Computed values

Calculations on SnGe2SiO8 (Pm) with rigid-ion Morse (force field) yield a lowest optical phonon at the zone centre (negative if imaginary) of -126.8 cm⁻¹.